r²SCAN+rVV10//rev-vdW-DF2 gives the conversion of adsorbed CH3C(N)CHO and adsorbed oxygen into adsorbed CH3C(N)CO and adsorbed OH on Cu(111) (remark: not checked against measurements) a reaction energy for separately adsorbed reactants and products of 0.06 eV.